Computed values

formula, space group, system, theory, remark, result
tetragonal Ca1 Cd1 F4, No. 123, -, PET-OMAD-S (machine-learned potential), -, mean phonon thermal conductivity κph at a temperature of 300 K 3.570 W/(m K); 300 K lattice thermal conductivity (LTC) transverse to the c axis 3.716 W/(m K); lattice thermal conductivity κL along c at 300 K 3.277 W/(m K); lattice thermal conductivity (κxx + κyy + κzz)/3 at 300 K with one isotope per element 3.579 W/(m K)
monoclinic Cu1 Pt1 Zn4, No. 12, -, HSE06, -, average volume per atom 14 A^3/atom
rhombohedral S1 Se1 Sn4 Te2, No. 166, 1.5 GPa, PBEsol, -, lowest ω_opt(Γ) (< 0 if imaginary) 44.51 1/cm
tetragonal Mg1 Sr2 Zn1, No. 123, shear strain of +1.12% between the [100] and [001] directions, PBEsol+SOC, without LO-TO splitting, highest optical phonon frequency at Γ 167 1/cm